Computed values

formula, case, theory, remark, result
P4mm BaTiO3(001) slab between two MoO2-terminated SrMoO3(001) electrodes held at the same potential, "17 cation planes thick, ending in BaO, cubic perovskite SrMoO3 strained to fit the film, abrupt single-domain model", LDA on r²SCAN+rVV10 geometries, "not checked against measurements; carriers spilled into the film in r2SCAN+rVV10, so barriers and fields reflect a pinned band edge, not the interface", "E_⊥ in the film (normal to the film plane, negative if opposing P) -1.5 MV/cm"
reaction Si(CH3)2(N(C(CH3)(NCH3))(CH3))* → Si(CH3)(N(C(CH3)(NCH3))(CH3))* + CH3* on Ir(111), -, harmonic transition-state theory on optB88-vdW//rev-vdW-DF2, "the same calculation in rev-vdW-DF2 missed its lab check on barriers; only an estimate, as no saddle converged", "log10 of the rate constant of the forward reaction in s⁻¹ at 200 °C 6.7; log10 of the rate constant of the forward reaction in s⁻¹ at 300 °C 7.7; log10 of the rate constant of the forward reaction in s⁻¹ at 400 °C 8.4; log10(k_rev/s⁻¹) at 300 °C, per site at unit coverages 3.1"
gas-phase EI fragmentation pathway Ge(SiH3)4 + e⁻ → [Ge(SiH3)3]⁺ + SiH3 + 2e⁻, -, PBE0-D3(BJ)//ωB97X-D3(BJ), not checked against measurements, 0 K thermochemical limit for the reaction 10.02 eV
Σ99 (771)[1-10] symmetric tilt grain boundary in fcc Cu, -, DFT-r2SCAN, this method missed its lab check; may depend on the cell's size, "grain boundary energy per unit area 0.68 J m⁻²; excess volume per area, ΔV/A 0.24 Å"
baddeleyite-type HfO2, "fluorine-hydrogen pair (F(i)–H(i)), net spin 0 μB at charge 0 and 1 μB at charge -1", DFT-HSE06, one charge is never the lowest (negative U); such energies were too low in their lab check, optical ionization energy (vertical) for electron detrapping from charge -1 1.10 eV
SiCl3N(C(CH3)(NCH3))(CH3)* → Me-amd* + SiCl3* on the Ni/Si-terminated NiSi(111) surface, "Me-amd: N,N'-dimethylacetamidinate", RPBE//rev-vdW-DF2, "not checked against measurements; a lower, chelated state may have been missed", ΔE_rxn (species adsorbed separately) -1.80 eV
amorphous InGaZnO4, "In atom (bonded to 5 O; 3.40 Å from the defect) at interstitial H (charge -1; as H on metal; nearest metals Zn at 1.8 Å, In at 2.0 Å, Ga at 2.8 Å, Ga at 3.1 Å and In at 3.2 Å)", DFT-r2SCAN, "such values missed their lab check, which had only other elements; a learned potential made the glass; usually not the lowest form at this charge", C_Q(¹¹⁵In) 199 MHz; quadrupole asymmetry parameter η 0.47
TaCl4⁺ + CF3⁻ channel in the electron-impact ion-pair dissociation of gas-phase Ta(CF3)Cl4, -, r²SCAN-D4//ωB97X-D3(BJ), not checked against measurements, 0 K thermochemical limit for the reaction 7.63 eV
bare Mo(110) versus amorphous Si3N4 with 4.3 NH2 and 4.3 NH per nm², "initial uptake of MoCl5 after the inhibitor p-toluidine (100 Pa; a full layer wherever it stays), precursor at 10 Pa", transition-state theory on optB88-vdW//r²SCAN+rVV10 (no better than guessing on published processes), "r2SCAN+rVV10 missed its lab check on sticking probabilities; first steps on ideal surfaces, not a film's selectivity; one patch of a glass that a learned potential made; the slab has a lower form; this approach missed its lab check on selectivity; uptake on Mo(110) may be too high; uptake on Si3N4 may be too high", log10 uptake rate on Mo(110) minus log10 uptake rate on Si3N4 at 250 °C 0.0; log10 uptake rate on Mo(110) minus log10 uptake rate on Si3N4 at 400 °C 0.0; log10 uptake rate on Mo(110) minus log10 uptake rate on Si3N4 at 550 °C -0.3
single gas-phase pair of neutral Y and Nb atoms, "lowest electronic state found, spin-unrestricted", scalar-relativistic r²SCAN, -, spin-squared expectation value ⟨S²⟩ at 0.8 Å 0.00; spin-squared expectation value ⟨S²⟩ at 0.9 Å 0.00; spin-squared expectation value ⟨S²⟩ at 1 Å 2.01; spin-squared expectation value ⟨S²⟩ at 1.1 Å 2.01; spin-squared expectation value ⟨S²⟩ at 1.2 Å 2.00; spin-squared expectation value ⟨S²⟩ at 1.3 Å 1.01
electron-impact fragmentation of HfF2(NH2) gas into the cation HfF(NH2)⁺ and the atomic anion F⁻, -, r²SCAN-D4//ωB97X-D3(BJ), not checked against measurements, 0 K thermochemical limit for the reaction 10.42 eV
aqueous [Zr(C6H6O7)(H2O)5]²⁺, "square antiprismatic, singlet, ligand bound by 1 alcohol O and 2 carboxyl O, protonated at carboxyl O ×2; ligand, in any protonation state: citrate", ωB97M-V/SMD//B3LYP-D4 with no outer waters, -, IAO partial charge of Zr 1.80 e; intrinsic atomic orbital charge on the citrate ligand -0.82 e; ⟨q_IAO⟩ of the H₂O ligands 0.20 e; most positive H atomic charge (IAO) 0.446 e